ZrCaSb2 (space group No. 160) was studied in HSE12, where its calculated energy band gap equals 0.00 eV.
Ba2HfO4 (space group I4/mmm) was studied in Hartree-Fock, where its calculated energy band gap equals 12.57 eV.
Within GW (G0W0 from r²SCAN), SnAs2Se4 (space group No. 166) is found to have a calculated energy band gap of 0.58 eV.
Within HSE06, Co2ZrSr (space group No. 123) is found to have a calculated energy band gap of 0.00 eV.